DFT results

CuZrSi<sub>2</sub> (P4/nmm) by PET-MAD-S 1.6 (machine-learned potential) (remark: without LO-TO splitting) -> highest-frequency Γ mode without LO–TO splitting 365 cm^-1
InAg<sub>2</sub> (Cm), (001)-plane biaxial strain: +2.4% by PBE -> mean atomic volume 20.2 A^3/atom